Simulation summary

r²SCAN+D3(BJ)+SOC run on Pd4Pt2GeSi2 in P1, neutral Ge-on-Si antisite (site 2 of 2), 27-atom supercell finished: N(E) within ~0.4 eV of EF = 0.212 states/eV per atom